Simulation summary

LuAlO3 in R3c by DFT (r2SCAN) -> static dielectric constant 19; vs lab value: LuAlO3 (hexagonal): static permittivity = 10 (film, accumulation capacitance)
cubic RbMgH3 by DFT (r2SCAN) -> static dielectric constant 9